Computed values

formula  space group  system  method  remark  result
Ti4Se3Te5  Cm  -  r2SCAN+rVV10  -  density 5.731 g/cm³; mean distance to the nearest neighbour 2.657 Å; lattice constant a 26.67 Å; lattice constant b 3.662 Å; lattice constant c 6.340 Å; β of the conventional cell 93.86 °
MgZr2Pt9  P4/mmm  +2% biaxial strain in the (110) plane  HSEsol  -  calculated band gap 0.00 eV
lead cadmium beryllium selenide (Pb₂CdBeSe₄)  P3m1, no. 156  -  MVS  -  mean electron effective mass 0.87 electron masses
CsHSe  P2₁/m, no. 11  -  DFT-PBEsol  -  static dielectric constant 6.7
intermetallic CoNi₁₂Au₃  P4/mmm, no. 123  in the CoNi₁₂Cu₃ lattice  DFT-HSE06  doubtful: the cell isn't fully relaxed  calculated band gap 0.00 eV
vacancy-ordered double perovskite Rb2PtCl6  Fm-3m  -0.5% biaxial strain in the (001) plane  evGW0@r2SCAN  -  calculated smallest direct gap 4.771 eV
strontium zirconium nickel antimonide (SrZrNi₂Sb₂)  R3m, no. 160  -  WC  -  calculated band gap 0.00 eV
Al₇As₄Sb₃  R3, no. 146  +0.8% [0001] uniaxial strain  DFT-HSE06  -  calculated smallest direct gap 2.329 eV; hole mass (harmonic mean over directions) 0.245 m_e; energy relative to the unstrained cell 0.604 meV/atom; uniaxial stress, positive in tension 0.947 GPa
intermetallic Pd₂Ni  Pnma, no. 62  (010)-layered antiferromagnetic order  DFT-PBEsol  -  density of states within about 0.4 eV of the Fermi level 1.812 states/eV per atom; largest spin moment on one atom 0.661 μB; energy relative to the ferromagnetic start 56.43 meV per Ni atom
Mg5Hg2Se3Te4  R3m  -  DFT-r2SCAN  -  formation energy -0.93 eV per atom
Cd₃Se₅TeZn₃  P3m1, no. 156  +1.6% biaxial strain parallel to (0001)  DFT-PBEsol  -  energy relative to the unstrained cell 3.461 meV/atom; mean in-plane stress, positive in tension 1.460 GPa
Ni3Se4  Fd-3m  -  DFT-r2SCAN  -  bulk modulus 105 GPa
scandium silver selenide (ScAgSe₂)  P3m1, no. 156  -  MACE-MPA-0 (machine-learned potential)  -  shear modulus (Hill average) 16.31 GPa; Young's modulus (Hill average) 44.62 GPa; elastic constant C11 79.57 GPa; elastic constant C12 35.92 GPa; elastic constant C13 46.81 GPa; elastic constant C33 92.44 GPa
FeCoPd2  P3m1  -  EAM (force field)  -  lowest optical phonon at the zone centre (negative if imaginary) 68.82 cm⁻¹
intermetallic Mg₃Pd₄Pb₂  P3̄m1, no. 164  -  DFT-PBEsol  -  formation energy -0.45 eV per atom
lanthanum tantalum phosphide (LaTaP₂)  R3̄m, no. 166  -  AM05  -  formation energy -1.10 eV per atom